{"formula": "monoclinic gallium sesquioxide", "case": "interstitial H atom adjacent to an interstitial H atom, charge 0, Cs symmetry, local vibrational mode: the highest of 4, mainly a stretch of H-H", "xc": "r²SCAN", "remark": "the structure may be metastable in r2SCAN", "single-mode anharmonic fundamental ν01 [cm-1]": 4169, "first overtone ν02 (anharmonic) [cm-1]": 8113, "anharmonically corrected fundamental band position after exchange of both H for D [cm-1]": 2996, "anharmonic isotopic frequency ratio ν_H/νD": 1.391, "relative anharmonic shift from the harmonic wavenumber [%]": -5.1}
{"formula": "c-elemental silicon", "case": "substitutional Al dopant adjacent to a substitutional Ga dopant, lowest-energy configuration for each charge state", "xc": "DD-r2SCAN", "remark": "the pair may not be bound", "lowest eigenvalue of the elastic dipole tensor in charge state -2, with the Fermi level at the VBM (positive for lattice expansion) [eV]": 4.7, "middle eigenvalue of the elastic dipole tensor, charge state -2, EF at the valence band maximum (positive for lattice expansion) [eV]": 5.0, "highest principal component of the elastic dipole tensor, P_max (charge state -2, Fermi level at the valence band maximum, positive for expansion of the host) [eV]": 5.0}